Calculated properties

## EuRh4B [#191]
PBE+U results
net magnetization: 1.10 Bohr magnetons per atom